DFT results

Q: What does r2SCAN+rVV10 give for the (023) Th$_{3}$Au surface (Cmcm)?
A: The surface energy is 1.4 J/m².

Q: What does r2SCAN+rVV10 give for InAsSe (Cmc2$_{1}$)?
A: The calculated band gap is 1.2 eV.

Q: What does r2SCAN give for Zr$_{2}$PtAl$_{3}$ (R-3m)?
A: The largest atomic moment is 0.33 μB, the magnetisation is 0.00 T, the size of the spin polarisation at Fermi level is 0.00 % and the lead of parallel spins over the best other order is -10 meV per magnetic atom.

Task: estimate the r2SCAN+rVV10 result for K$_{4}$GeSe$_{4}$ (Pnma) (remark: without LO-TO splitting).
Answer: highest zone-center phonon frequency 295 cm⁻¹

Task: estimate the r2SCAN result for SrMg$_{2}$O$_{3}$ (P-3m1).
Answer: calculated band gap 3.8 eV

Q: What does r2SCAN give for Fe3Ni13 (P4/mmm)?
A: The density is 8.97 g/cm³, the energy above competing phases is 6 meV/atom, the cohesive energy is 4.75 eV/atom and the states at Fermi level is 0.75 per eV per atom.

Task: estimate the r2SCAN result for the (104) surface of TbNi2Si2 (I4/mmm) (no spin).
Answer: surface energy 1.7 J/m²

Q: What does r2SCAN give for TiCu5 (P-62m) (spin-orbit: if heavy)?
A: The logarithmic mean energy of the phonons that couple in r2SCAN, with any correction for spin-orbit coupling is 18.7 meV, the London penetration depth without defects in r2SCAN, with any correction for spin-orbit coupling is 53 nm, the coherence length without defects in r2SCAN, with any correction for spin-orbit coupling is 1104 nm and the product of λ and the phonons' mean square energy in r2SCAN, with any correction for spin-orbit coupling is 189 meV².

Task: estimate the an optimally tuned hybrid with spin-orbit coupling result for GeSi2O6 (C2/c).
Answer: calculated band gap 8.9 eV

Task: estimate the Boltzmann equation in r2SCAN result for GeSi7 (P-43m).
Answer: share of the lattice thermal conductivity that is tunnelling between modes at 300 K by the Boltzmann equation in r2SCAN 0.37 %, ratio of the best direction's lattice thermal conductivity to the worst's at 300 K by the Boltzmann equation in r2SCAN 1.00, lattice thermal conductivity in its worst direction at 300 K by the Boltzmann equation in r2SCAN 68.61 W/(m K), mean width of the phonons, as a share of their frequency, at 300 K by the Boltzmann equation in r2SCAN 0.30 % and mean lattice thermal conductivity in r2SCAN at 300 K 68.6 W/(m K)

Task: estimate the r2SCAN result for Na$_{3}$CuO$_{2}$ (P4$_{2}$/mnm).
Answer: formation energy -1.2 eV per atom

Q: What does r2SCAN give for Ti$_{4}$Fe$_{2}$As$_{3}$ (Amm2)?
A: The density is 6.65 g/cm³, the energy above competing phases is 47 meV/atom, the cohesive energy is 4.83 eV/atom and the states at Fermi level is 0.43 per eV per atom.